DFT results

compound; space group; functional; result
AuSr₂P; R3m, #160; r2SCAN+rVV10; "density of states effective mass for electrons 0.94 mₑ; conduction-band effective DOS at room temperature 2.3e+19 per cm³; gap to the next-higher conduction band 1.85 eV; hole effective mass m_h* 5.2 mₑ; m*_DOS,h 9.5 mₑ; N_v at room temperature 7.3e+20 per cm³"
Rb3PbMg2Cl9; P-3m1; r2SCAN+rVV10; "density of states effective mass for electrons 0.46 mₑ; conduction-band effective DOS at room temperature 7.9e+18 per cm³; gap to the next-higher conduction band 0.31 eV; hole effective mass m_h* 2.6 mₑ; m*_DOS,h 5.8 mₑ; N_v at room temperature 3.5e+20 per cm³"
Pr₃CeK₄S₈; R3̄m, #166; r2SCAN+rVV10; "density of states effective mass for electrons 1.0 mₑ; conduction-band effective DOS at room temperature 2.5e+19 per cm³; CB1–CB2 separation within the CBM spin channel 0.00 eV; absolute energy difference between the majority- and minority-spin conduction band edges 0.03 eV; m*_DOS,h 16 mₑ; N_v at room temperature 1.7e+21 per cm³"
α-sodium ferrite; -; r2SCAN+U; "density of states effective mass for electrons 8.2 mₑ; conduction-band effective DOS at room temperature 5.9e+20 per cm³; CB1–CB2 separation within the CBM spin channel 0.80 eV; hole effective mass m_h* 3.1 mₑ; m*_DOS,h 6.6 mₑ; N_v at room temperature 4.2e+20 per cm³"
DyCsS₂; R3̄m, #166; r2SCAN+rVV10; "density of states effective mass for electrons 1.1 mₑ; conduction-band effective DOS at room temperature 3.1e+19 per cm³; gap to the next-higher conduction band 2.07 eV; hole effective mass m_h* 0.93 mₑ; m*_DOS,h 1.9 mₑ; N_v at room temperature 6.5e+19 per cm³"
GaInMnO₄; Imma, #74; r2SCAN+U; "density of states effective mass for electrons 0.26 mₑ; conduction-band effective DOS at room temperature 3.3e+18 per cm³; CB1–CB2 separation within the CBM spin channel 2.51 eV; hole effective mass m_h* 1.9 mₑ; m*_DOS,h 4.4 mₑ; N_v at room temperature 2.3e+20 per cm³"
Mn₃SrTl₄F₁₂; Im3̄m, #229; r2SCAN+U; "density of states effective mass for electrons 0.55 mₑ; conduction-band effective DOS at room temperature 1e+19 per cm³; CB1–CB2 separation within the CBM spin channel 0.14 eV; hole effective mass m_h* 5.0 mₑ; m*_DOS,h 11 mₑ; N_v at room temperature 8.9e+20 per cm³"
Bi₂SbS₄Br; C2/m, #12; r2SCAN+rVV10; "density of states effective mass for electrons 0.18 mₑ; conduction-band effective DOS at room temperature 1.9e+18 per cm³; gap to the next-higher conduction band 0.84 eV; hole effective mass m_h* 0.32 mₑ; m*_DOS,h 0.52 mₑ; N_v at room temperature 9.5e+18 per cm³"
C12H12N2Te2; P-1; r2SCAN+rVV10; "density of states effective mass for electrons 2.3 mₑ; conduction-band effective DOS at room temperature 9e+19 per cm³; gap to the next-higher conduction band 0.70 eV; hole effective mass m_h* 1.4 mₑ; m*_DOS,h 3.3 mₑ; N_v at room temperature 1.5e+20 per cm³"
MnSb₂O₆Se; C2/c, #15; r2SCAN+U; "density of states effective mass for electrons 1.7 mₑ; conduction-band effective DOS at room temperature 5.6e+19 per cm³; CB1–CB2 separation within the CBM spin channel 0.00 eV; hole effective mass m_h* 15 mₑ; m*_DOS,h 14 mₑ; N_v at room temperature 1.3e+21 per cm³"
BeSrAsF; P4/nmm, #129; r2SCAN meta-GGA; "density of states effective mass for electrons 0.60 mₑ; conduction-band effective DOS at room temperature 1.2e+19 per cm³; gap to the next-higher conduction band 0.23 eV; hole effective mass m_h* 0.44 mₑ; m*_DOS,h 3.1 mₑ; N_v at room temperature 1.3e+20 per cm³"
Ti₂CsCl₇; P2₁/m, #11; r2SCAN+U+rVV10; "density of states effective mass for electrons 11 mₑ; conduction-band effective DOS at room temperature 9.6e+20 per cm³; CB1–CB2 separation within the CBM spin channel 0.11 eV; m*_DOS,h 26 mₑ; N_v at room temperature 3.3e+21 per cm³; ΔE to next VB (same spin) 0.01 eV"
C₆H₉Cl₃N₂O₅Sn; P1̄, #2; r2SCAN+rVV10; "density of states effective mass for electrons 2.6 mₑ; conduction-band effective DOS at room temperature 1e+20 per cm³; gap to the next-higher conduction band 0.04 eV; m*_DOS,h 16 mₑ; N_v at room temperature 1.6e+21 per cm³; energy separation between the two highest valence bands 0.27 eV"
RbMoO₆As; Fddd, #70; r2SCAN meta-GGA; "density of states effective mass for electrons 1.7 mₑ; conduction-band effective DOS at room temperature 5.5e+19 per cm³; gap to the next-higher conduction band 0.37 eV; hole effective mass m_h* 11 mₑ; m*_DOS,h 6.5 mₑ; N_v at room temperature 4.2e+20 per cm³"
C₁₅H₁₃Cl₄N₃Zn; Imm2, #44; r2SCAN+rVV10; "density of states effective mass for electrons 1.4 mₑ; conduction-band effective DOS at room temperature 4.1e+19 per cm³; gap to the next-higher conduction band 0.27 eV; hole effective mass m_h* 1.5 mₑ; m*_DOS,h 6.5 mₑ; N_v at room temperature 4.2e+20 per cm³"
ordered K₂.₅Na₀.₅S₂O₆Cl; P4/mnc, #128; r2SCAN meta-GGA; "density of states effective mass for electrons 4.1 mₑ; conduction-band effective DOS at room temperature 2.1e+20 per cm³; gap to the next-higher conduction band 0.02 eV; hole effective mass m_h* 13 mₑ; m*_DOS,h 19 mₑ; N_v at room temperature 2e+21 per cm³"